Calculations on the reaction Ru(PhEt)(chd)* → Ru(chd)* + PhEt* on Ru(0001) precovered with 7.5 O per nm² (1.59 nm² cell, PhEt: ethylbenzene, chd: 1,3-cyclohexadiene) with optB88-vdW//rev-vdW-DF2 (remark: the same calculation in rev-vdW-DF2 missed its lab check on clean surfaces' barriers) yield a forward barrier E_a,fwd, referenced to the adsorbed reactant of 1.22 eV.

Calculations on gaseous CoCp(CO)(NH3) (name: ammine(carbonyl)(cyclopentadienyl)cobalt) with binary-encounter-Bethe (BEB) theory on G0W0 levels//ωB97X-D3(BJ) (remark: not checked against measurements; a ground state's spin is unsure) yield a peak total electron-impact ionisation cross-section of 23.5 Å² and an electron energy at the peak of the ionisation cross section of 83 eV.